First-principles data

Compound, System, Method, Remark, Transition level above valence band of orthorhombic HfO2 (+2/+1) [eV]
complex of one oxygen vacancy and 2 fluorine atoms near the interface of orthorhombic-phase HfO2(100) on amorphous SiO2, "d = 0.7 Å from interface 1, in the o-HfO2 region", DFT-r2SCAN, one site in one model; includes a wider rearrangement of the stack; involves a charge at which the stack's own anions bond to each other; the same calculation in HSE06 missed its lab check, 0.82